Simulation summary

Ga–As pair (neutral atoms, isolated), lowest-energy electronic solution found, head-on encounter, energy as ECM
functional: scalar-relativistic LDA
remark: not checked against measurements
internuclear separation at closest approach for E = 1 eV: 1.696 Å
internuclear separation at closest approach for E = 3 eV: 1.616 Å
internuclear separation at closest approach for E = 10 eV: 1.454 Å
internuclear separation at closest approach for E = 30 eV: 1.248 Å
internuclear separation at closest approach for E = 100 eV: 1.001 Å
internuclear separation at closest approach for E = 300 eV: 0.797 Å

Rb–Sr pair (neutral atoms, isolated), lowest-energy electronic solution found, head-on encounter, energy as ECM
functional: scalar-relativistic MP2
remark: not checked against measurements
internuclear separation at closest approach for E = 1 eV: 3.133 Å
internuclear separation at closest approach for E = 3 eV: 2.514 Å
internuclear separation at closest approach for E = 10 eV: 1.959 Å
internuclear separation at closest approach for E = 30 eV: 1.575 Å
internuclear separation at closest approach for E = 100 eV: 1.205 Å
internuclear separation at closest approach for E = 300 eV: 0.901 Å

an isolated pair of neutral Y and Xe atoms, lowest electronic state found, head-on collision, by centre-of-mass energy
functional: scalar-relativistic PBE0
remark: not checked against measurements
internuclear separation at closest approach for E = 1000 eV: 0.706 Å
internuclear separation at closest approach for E = 3000 eV: 0.500 Å

an isolated pair of neutral O and Ir atoms, lowest electronic state found, head-on collision, by centre-of-mass energy
functional: scalar-relativistic r²SCAN
remark: not checked against measurements; lacks spin-orbit coupling, which matters here
internuclear separation at closest approach for E = 1 eV: 1.326 Å
internuclear separation at closest approach for E = 3 eV: 1.290 Å
internuclear separation at closest approach for E = 10 eV: 1.204 Å
internuclear separation at closest approach for E = 30 eV: 1.068 Å
internuclear separation at closest approach for E = 100 eV: 0.871 Å

Nb–Tl pair (neutral atoms, isolated), lowest-energy electronic solution found, head-on encounter, energy as ECM
functional: scalar-relativistic LDA
remark: not checked against measurements
internuclear separation at closest approach for E = 300 eV: 0.983 Å
internuclear separation at closest approach for E = 1000 eV: 0.738 Å
internuclear separation at closest approach for E = 3000 eV: 0.538 Å

K–In pair (neutral atoms, isolated), lowest-energy electronic solution found, head-on encounter, energy as ECM
functional: scalar-relativistic ωB97M-V
remark: not checked against measurements
internuclear separation at closest approach for E = 1 eV: 2.407 Å
internuclear separation at closest approach for E = 3 eV: 2.116 Å
internuclear separation at closest approach for E = 10 eV: 1.756 Å
internuclear separation at closest approach for E = 30 eV: 1.436 Å
internuclear separation at closest approach for E = 100 eV: 1.102 Å
internuclear separation at closest approach for E = 300 eV: 0.832 Å

O–Bi pair (neutral atoms, isolated), lowest-energy electronic solution found, head-on encounter, energy as ECM
functional: scalar-relativistic Hartree-Fock
remark: not checked against measurements
internuclear separation at closest approach for E = 300 eV: 0.734 Å
internuclear separation at closest approach for E = 1000 eV: 0.511 Å
internuclear separation at closest approach for E = 3000 eV: 0.3432 Å

Cu–Re pair (neutral atoms, isolated), lowest-energy electronic solution found, head-on encounter, energy as ECM
functional: scalar-relativistic CCSD(T)
remark: not checked against measurements; lacks spin-orbit coupling, which matters here; less sure, as one determinant describes the pair poorly
internuclear separation at closest approach for E = 10 eV: 1.591 Å
internuclear separation at closest approach for E = 100 eV: 1.086 Å